Simulation summary

r2SCAN on r2SCAN+rVV10 geometries predicts that an unsupported ultrathin film of rutile-phase TiO₂ (P42/mnm) consisting of 6 cation planes parallel to (110) (dopants in the second cation layer: 1 La for Ti and 1 interstitial H in a bare 2×1 cell of 38 Å²) (remark: not checked against measurements) has a solution energy (taking up hexagonal La2O3 and H2O and giving off rutile TiO2) of 0.902 eV per La and a change in the vacuum level difference across the slab relative to the undoped slab (surface closer to the dopants minus surface farther away) of 0.48 eV. PBEsol on r2SCAN+rVV10 geometries predicts that an M-phase (P21/c) HfO₂ (1̄11) film with 6 layers of metal ions and vacuum on both sides (with 2 H2O taken up on each face, doped with 1 La for Hf and 1 interstitial H per 44 Å² cell, dopants in the middle layers) (remark: not checked against measurements) has a dopant solution energy (H₂O and hexagonal La₂O₃ consumed, monoclinic HfO₂ formed) of 0.901 eV per La. one-shot HSE06 on r2SCAN+rVV10 orbitals and geometries gives an M-phase (P21/c) ZrO₂ (1̄11) film with 6 layers of metal ions and vacuum on both sides (La-doped in the first subsurface cation layer, 2 La on Zr sites and 1 oxygen vacancy per 44 Å², unpassivated) (remark: not checked against measurements; includes a move of the O vacancy to the surface) a La dopant formation energy with hexagonal La₂O₃ as source and monoclinic ZrO₂ as sink of 0.513 eV per La.